{"formula": "BaGd3Pt4", "sg": "Pmmn", "xc": "r2SCAN", "calculated energy band gap [eV]": 0.00}
{"formula": "PbGaF7", "sg": "Imma", "xc": "r2SCAN", "calculated energy band gap [eV]": 3.86}
{"formula": "GaTeCl", "sg": "Pnnm", "xc": "HSE06", "calculated energy band gap [eV]": 3.03}
{"formula": "CsBi2F7", "sg": "Immm", "xc": "r2SCAN", "calculated energy band gap [eV]": 4.22}
{"formula": "rock-salt lithium chloride", "observed": "band gap 9.4 eV (rock salt, mostly low-temperature values)", "xc": "DD-RSH-CAM", "calculated energy band gap [eV]": 9.71}
{"formula": "PrOS", "sg": "Cmce", "xc": "HSE06", "remark": "4f levels left out", "calculated energy band gap [eV]": 2.40}
{"formula": "Ti4Rh2Ga16H", "sg": "I4mm", "case": "non-spin-polarized", "xc": "r2SCAN", "calculated energy band gap [eV]": 0.00}
{"formula": "TaOAt2", "sg": "C2/m", "xc": "HSE06+D3", "calculated energy band gap [eV]": 1.39}
{"formula": "Rh6PbGe4", "sg": "P-6m2", "xc": "r2SCAN", "calculated energy band gap [eV]": 0.00}
{"formula": "BaPtCd2", "sg": "Cmcm", "xc": "PBE", "calculated energy band gap [eV]": 0.00}
{"formula": "Sm3ReO8", "sg": "P21/c", "xc": "r2SCAN", "remark": "4f levels left out", "calculated energy band gap [eV]": 2.15}
{"formula": "HgSb2F12", "sg": "R-3", "xc": "HSE06", "calculated energy band gap [eV]": 5.16}